compound & space group & system & theory & DOS within ~0.4 eV of E$_F$ [states/eV per atom] \\
\hline
WNb$_5$ & Cmmm & - & HISS & 1.007 \\
WNb$_2$TaS$_8$ & Imm2 & neutral niobium vacancy, 24 atoms/cell & TASK & 0.427 \\
pyrite-type IrO$_2$ & - & selenium-for-iridium substitution, 12.5% Se-doped & HSE06 & 0.326 \\
Sr2Au4Ge3As & C222 & - & r2SCAN & 0.363 \\